Simulation summary

| crystal | space group | system | method | ionization potential (IP) [eV] |
|---|---|---|---|---|
| Sr2ZnNAs(010) | P2_1/m | slab thickness = 6.0 Å | HSE06 | 3.85 |